Simulation summary

GGA-PBEsol predicts that Cs2Ga2As2O (C2/m) (shear strain of +2.25% between the [100] and [010] directions) (remark: without LO-TO splitting) has a maximum zone-center phonon frequency (no LO-TO splitting) of 617 cm-1.